Computed values

Substitutional In on the Si site at the C core of the Lomer edge dislocation in SiC (silicon carbide) [F4̄3m, No. 216] (Burgers vector 1/2⟨110⟩, line along ⟨110⟩, glide plane (001), core structure: 5/7 ring, one defect per 12.3 Å of line) was studied in dielectric-dependent r2SCAN hybrid on r2SCAN geometries (remark: the same calculation in r2SCAN missed its lab check in Si; the crystal between the cell's cores is strongly sheared), where its binding energy to the dislocation in charge state -1 (positive = attractive) equals 2.66 eV.
Within r²SCAN, substitutional Ti on the Ga site at the As core of the Lomer edge dislocation in GaAs (gallium arsenide) [F4̄3m, No. 216] (Burgers vector 1/2⟨110⟩, line along ⟨110⟩, glide plane (001), core structure: 5/7 ring, one defect per 16.0 Å of line) (remark: this method missed its lab check in Si; may be much too strong, as the cell's other dislocations add to the shear; the crystal between the cell's cores is strongly sheared) is found to have a binding energy to the dislocation in charge state 0 (positive = attractive) of 0.48 eV.
Se on Si's site at the perfect 60° dislocation in Si [Fd-3m] (Burgers vector 1/2⟨110⟩, line along ⟨110⟩, glide plane (111), core structure: glide set, with a 5/7 ring and its core atoms paired along the line, one defect per 15.4 Å of line) was studied in HSE06 on r2SCAN geometries (remark: the same calculation in r2SCAN missed its lab check), where its dislocation binding energy with the Fermi level at the middle of the band gap, positive if attractive, defect charge +1 in the bulk and 0 at the dislocation core equals 1.29 eV and its binding energy to the dislocation in charge state 0 (positive = attractive) equals 1.63 eV.